{"formula": "BaCaTi2O6", "sg": "P4/mmm", "case": "+1.5% biaxial strain in the (001) plane", "xc": "PET-MAD-S 1.6+D3(BJ) (machine-learned potential)", "average volume per atom [A^3/atom]": 12.2}